When CuTi3S6 (R-3, No. 148) is calculated with r²SCAN, the net magnetization is 0.0 μ_B/atom.
We ran GGA-PBE on Ca2PdPb (Fm-3m, No. 225) and found that its net magnetization is 0.0 μ_B/atom.